crystal; space group; case; theory; remark; result
IrMoO5; Amm2; Nb substituting for Mo, 1 in 4; PBEsol; doubtful: the average over energy may be far from the value at the Fermi level itself, and can even change the other way; density of states within about 0.4 eV of the Fermi energy 0.269 states/eV per atom
ZrS; #129; point defect W_{Zr}, x_W = 25%; LDA (VWN); doubtful: the average over energy may be far from the value at the Fermi level itself, and can even change the other way; density of states within about 0.4 eV of the Fermi energy 0.677 states/eV per atom
VHf2TaC4; R-3m; -; HSE06; -; density of states within about 0.4 eV of the Fermi energy 0.260 states/eV per atom
beta-Hg; #139; neutral point defect C_{i}, cell size N_atoms = 32; PBEsol; -; density of states within about 0.4 eV of the Fermi energy 0.275 states/eV per atom
Zr2Hf5N2; #12; point defect O_{N}, 1/8 substitution; r2SCAN+D3(BJ); -; density of states within about 0.4 eV of the Fermi energy 0.798 states/eV per atom
Co2HfB2; #139; point defect Rh_{Co}, x_Rh = 10%; HSE06; -; density of states within about 0.4 eV of the Fermi energy 0.241 states/eV per atom
CuAg4; #123; point defect Mg_{Ag} (site 5 of 5), x_Mg = 6.25%; BEEF-vdW; doubtful: differences from other cells or methods may come from unequal k-meshes, smearings or other settings; density of states within about 0.4 eV of the Fermi energy 0.286 states/eV per atom
Cu3GeTe4; I-42m; neutral He interstitial, 32-atom cell; r2SCAN; -; density of states within about 0.4 eV of the Fermi energy 0.414 states/eV per atom
NbTa4TiC6; #156; -; r2SCAN; -; density of states within about 0.4 eV of the Fermi energy 0.311 states/eV per atom
Ag3AsO4; #218; point defect Ni_{As}, 1/4 substitution; rMS-RPBEl; -; "density of states within about 0.4 eV of the Fermi energy 0.377 states/eV per atom; spin polarization P close to the Fermi level -24.61 %; M_tot per cell 5.011 μ_B; largest local spin magnetic moment μ_spin 1.876 μ_B"
Co3Ti5; #123; -; r2SCAN; -; "density of states within about 0.4 eV of the Fermi energy 0.754 states/eV per atom; spin polarization P close to the Fermi level 18.77 %; largest local spin magnetic moment μ_spin 1.343 μ_B"
Al2GaFe5; #139; neutral point defect Al_{Ga}, cell size N_atoms = 32; PBEsol; -; "density of states within about 0.4 eV of the Fermi energy 1.017 states/eV per atom; spin polarization P close to the Fermi level -28.26 %; M_tot per cell 18.3 μ_B; largest local spin magnetic moment μ_spin 2.202 μ_B"
Mn5Si3-type Y5Si3; -; point defect Co_{Si}, 1/12 substitution; HSE12s; -; density of states within about 0.4 eV of the Fermi energy 0.517 states/eV per atom
Au4La3Sr; #123; -; r2SCAN; -; density of states within about 0.4 eV of the Fermi energy 0.745 states/eV per atom
ordered PtS0.5SeTe0.5; #8; -; rVV10; -; density of states within about 0.4 eV of the Fermi energy 0.285 states/eV per atom
GaRh7; #225; point defect Zn_{Ga}, 1/4 substitution; r2SCAN+D3(BJ)-ATM; -; density of states within about 0.4 eV of the Fermi energy 0.975 states/eV per atom